Relaxed structures from a DFT study of Si on La's site next to Sr on La's site in La2O3 (P-3m1)

They can include metastable forms, forms that only their symmetry keeps from distorting, and reference structures, such as a clean host or a free molecule. Many lattices were held, and may come from another functional. Learned potentials proposed many of the starting structures, and made any amorphous part.

A supercell with the defect (26 La, 42 O, 1 Si and 1 Sr atoms), relaxed in r2SCAN:
70
Lattice="9.8381 -3.408 0 1.9676 -10.224 -6.127 -1.9676 10.224 -6.127" pbc="T T T"
La 1.939 -1.153 -10.8
La 7.847 -4.567 -10.702
La 5.92 -1.194 -10.735
O 1.956 1.128 -10.169
O 3.908 -2.32 -10.093
O 5.976 1.148 -10.128
O 9.836 -5.756 -10.032
O 7.944 -2.278 -10.013
O 3.941 2.255 -8.379
O 3.961 -4.545 -8.317
O 1.953 -1.141 -8.339
O 5.896 -1.148 -8.299
O 7.879 2.359 -8.314
O 9.841 -8.05 -8.228
O 7.789 -4.581 -8.208
O 0.013 2.329 -8.241
La 2.047 -5.756 -7.656
La 9.811 -5.719 -7.666
La 3.927 -2.275 -7.688
La 7.881 -2.285 -7.651
La 1.968 1.137 -7.729
La 5.943 1.15 -7.697
La 0.006 4.625 -7.659
La 3.933 4.556 -7.701
La 7.815 -9.165 -7.593
La 5.809 -5.795 -7.591
O 7.731 -6.954 -6.25
O -0.016 7.019 -6.265
O 10.027 -10.364 -6.226
O 0.027 -0.075 -6.219
O 3.874 0.045 -6.161
O 2.108 3.468 -6.196
O 1.985 -3.368 -6.131
O 7.744 0.112 -6.131
O 5.846 3.385 -6.136
O 3.988 6.763 -6.059
O 6.234 -10.421 -6.033
O 3.894 -6.434 -6.002
O 5.868 -3.328 -6.022
O 7.56 6.547 -6.019
Sr -0.017 2.316 -4.859
La 1.954 -1.122 -4.8
La 3.948 2.28 -4.802
La 5.911 -7.976 -4.683
La 1.987 -7.923 -4.669
La 9.873 -7.914 -4.611
La 3.947 -4.489 -4.605
La 7.869 -4.473 -4.64
La 5.925 -1.143 -4.596
La 7.836 2.209 -4.555
La 2.014 5.635 -4.615
O 5.945 -5.682 -3.995
O 9.899 -5.628 -3.976
O 1.955 1.165 -4.043
O 0.013 4.556 -3.956
O 1.932 -5.655 -3.914
O 7.922 -2.242 -3.938
O 3.843 -2.124 -3.885
O 5.804 1.178 -3.86
O 3.899 4.388 -3.85
Si 1.954 1.143 -2.375
O 3.946 -4.458 -2.152
O 7.879 -4.539 -2.246
O 5.979 -1.191 -2.169
O 1.942 -0.483 -2.064
O 0.573 1.945 -1.973
O 3.364 1.925 -2.008
La 9.85 -5.57 -1.499
La 8.002 -2.317 -1.52
La 3.931 -2.143 -1.49

A supercell with the defect (26 La, 42 O, 1 Si and 1 Sr atoms), relaxed in HSE06:
70
Lattice="9.8381 -3.408 0 1.9676 -10.224 -6.127 -1.9676 10.224 -6.127" pbc="T T T"
La 1.92 -1.165 -10.789
La 7.841 -4.566 -10.699
La 5.912 -1.207 -10.725
O 1.955 1.128 -10.178
O 3.9 -2.311 -10.09
O 5.989 1.143 -10.121
O 9.828 -5.768 -10.03
O 7.951 -2.278 -10.007
O 1.94 -1.143 -8.352
O 3.943 2.247 -8.384
O 3.966 -4.532 -8.32
O 5.894 -1.156 -8.297
O 7.882 2.352 -8.308
O 9.836 -8.055 -8.223
O 7.784 -4.581 -8.21
O 0.012 2.339 -8.221
La 2.053 -5.753 -7.661
La 9.804 -5.718 -7.674
La 3.916 -2.267 -7.697
La 7.881 -2.294 -7.66
La 1.973 1.129 -7.742
La 5.947 1.143 -7.696
La 3.929 4.548 -7.706
La 0.017 4.641 -7.667
La 7.805 -9.171 -7.601
La 5.802 -5.805 -7.598
O 7.689 -6.985 -6.267
O -0.01 7.075 -6.305
O 10.086 -10.391 -6.231
O 0.019 -0.097 -6.227
O 3.839 0.048 -6.181
O 2.127 3.487 -6.196
O 6.276 -10.428 -6.053
O 1.978 -3.345 -6.126
O 7.717 0.123 -6.111
O 5.819 3.366 -6.136
O 3.875 -6.394 -6.021
O 5.878 -3.315 -5.992
O 7.544 6.512 -6.031
O 3.984 6.747 -6.013
Sr -0.021 2.328 -4.867
La 1.947 -1.124 -4.797
La 3.943 2.281 -4.804
La 5.929 -7.98 -4.663
La 1.982 -7.905 -4.644
La 9.88 -7.909 -4.587
La 3.958 -4.483 -4.603
La 7.863 -4.462 -4.622
La 5.933 -1.153 -4.581
La 2.032 5.635 -4.599
La 7.819 2.193 -4.531
O 1.948 1.168 -4.065
O 5.943 -5.689 -3.995
O 9.887 -5.635 -3.974
O 0.012 4.571 -3.964
O 1.937 -5.644 -3.9
O 7.931 -2.241 -3.934
O 3.841 -2.119 -3.886
O 5.792 1.172 -3.854
O 3.899 4.382 -3.841
Si 1.947 1.145 -2.401
O 3.952 -4.455 -2.156
O 7.867 -4.535 -2.246
O 5.992 -1.201 -2.17
O 1.934 -0.479 -2.094
O 0.57 1.946 -1.996
O 3.353 1.926 -2.032
La 9.844 -5.568 -1.504
La 8.017 -2.315 -1.525
La 3.927 -2.134 -1.502

A supercell with the defect (26 La, 42 O, 1 Si and 1 Sr atoms), relaxed in PBEsol:
70
Lattice="9.8381 -3.408 0 1.9676 -10.224 -6.127 -1.9676 10.224 -6.127" pbc="T T T"
La 1.917 -1.168 -10.786
La 7.837 -4.567 -10.701
La 5.913 -1.211 -10.726
O 1.955 1.127 -10.173
O 3.898 -2.308 -10.086
O 5.986 1.139 -10.115
O 9.825 -5.764 -10.026
O 7.954 -2.278 -10.006
O 1.939 -1.148 -8.354
O 3.946 2.245 -8.384
O 3.971 -4.532 -8.322
O 5.898 -1.162 -8.298
O 7.88 2.354 -8.315
O 9.833 -8.051 -8.228
O 7.78 -4.583 -8.212
O 0.014 2.344 -8.234
La 2.051 -5.746 -7.657
La 9.8 -5.716 -7.67
La 3.916 -2.266 -7.696
La 7.889 -2.296 -7.66
La 1.971 1.126 -7.74
La 5.949 1.139 -7.694
La 3.926 4.544 -7.704
La 0.017 4.646 -7.664
La 7.807 -9.172 -7.599
La 5.802 -5.812 -7.597
O 7.687 -6.989 -6.264
O -0.014 7.083 -6.311
O 10.086 -10.388 -6.229
O 0.02 -0.089 -6.246
O 3.838 0.043 -6.189
O 2.134 3.492 -6.201
O 6.28 -10.432 -6.057
O 1.979 -3.348 -6.126
O 7.724 0.125 -6.114
O 5.818 3.364 -6.133
O 3.866 -6.388 -6.026
O 5.881 -3.32 -5.974
O 7.539 6.506 -6.04
O 3.984 6.746 -5.994
Sr -0.023 2.333 -4.855
La 1.949 -1.128 -4.805
La 3.95 2.28 -4.811
La 5.934 -7.984 -4.658
La 1.981 -7.897 -4.639
La 9.877 -7.907 -4.588
La 3.959 -4.479 -4.603
La 7.853 -4.463 -4.624
La 5.933 -1.157 -4.583
La 2.038 5.637 -4.6
La 7.818 2.195 -4.533
O 1.952 1.166 -4.083
O 5.939 -5.695 -3.99
O 9.882 -5.631 -3.979
O 0.014 4.578 -3.96
O 1.938 -5.638 -3.897
O 7.93 -2.243 -3.93
O 3.842 -2.12 -3.888
O 5.798 1.166 -3.857
O 3.899 4.38 -3.842
Si 1.948 1.145 -2.405
O 7.862 -4.534 -2.248
O 3.953 -4.449 -2.156
O 5.989 -1.204 -2.171
O 1.936 -0.495 -2.1
O 3.369 1.93 -2.034
O 0.557 1.953 -2.003
La 9.843 -5.567 -1.507
La 8.017 -2.315 -1.522
La 3.919 -2.129 -1.502

A supercell with the defect (26 La, 42 O, 1 Si and 1 Sr atoms), relaxed in RPBE:
70
Lattice="9.8381 -3.408 0 1.9676 -10.224 -6.127 -1.9676 10.224 -6.127" pbc="T T T"
La 1.936 -1.153 -10.809
La 7.846 -4.566 -10.706
La 5.917 -1.197 -10.738
O 1.955 1.129 -10.186
O 3.904 -2.322 -10.097
O 5.98 1.147 -10.135
O 9.834 -5.761 -10.038
O 7.947 -2.275 -10.018
O 3.941 2.251 -8.386
O 3.966 -4.541 -8.313
O 1.95 -1.139 -8.348
O 5.895 -1.15 -8.3
O 7.878 2.358 -8.313
O 9.843 -8.049 -8.227
O 7.789 -4.577 -8.209
O 0.015 2.332 -8.235
O 5.344 -8.295 -8.103
La 2.048 -5.751 -7.656
La 9.809 -5.717 -7.668
La 3.923 -2.272 -7.69
La 7.882 -2.284 -7.655
La 1.97 1.136 -7.737
La 5.944 1.148 -7.699
La 0.007 4.631 -7.662
La 3.931 4.552 -7.704
La 7.821 -9.167 -7.591
La 5.813 -5.796 -7.589
O 7.736 -6.954 -6.254
O -0.016 7.017 -6.273
O 10.032 -10.364 -6.233
O 0.028 -0.078 -6.218
O 3.87 0.045 -6.165
O 2.116 3.473 -6.197
O 1.984 -3.361 -6.134
O 7.739 0.115 -6.131
O 5.842 3.378 -6.139
O 6.231 -10.423 -6.032
O 3.892 -6.433 -6.003
O 5.873 -3.32 -6.014
O 7.562 6.543 -6.02
O 3.985 6.755 -6.049
Sr -0.015 2.318 -4.863
La 1.953 -1.122 -4.8
La 3.954 2.279 -4.808
La 5.913 -7.978 -4.691
La 1.987 -7.918 -4.677
La 9.873 -7.909 -4.613
La 3.951 -4.488 -4.609
La 7.87 -4.47 -4.639
La 5.926 -1.147 -4.596
La 7.836 2.206 -4.556
La 2.021 5.633 -4.616
O 5.948 -5.684 -4.002
O 9.898 -5.627 -3.974
O 1.96 1.167 -4.038
O 0.015 4.559 -3.957
O 1.931 -5.652 -3.918
O 7.926 -2.238 -3.935
O 3.841 -2.124 -3.886
O 5.803 1.176 -3.857
O 3.903 4.382 -3.846
Si 1.957 1.144 -2.355
O 3.948 -4.458 -2.156
O 7.875 -4.539 -2.242
O 5.98 -1.196 -2.164
O 1.943 -0.496 -2.042
O 0.564 1.95 -1.952
La 9.847 -5.574 -1.496
La 8.003 -2.316 -1.518
La 3.929 -2.145 -1.49
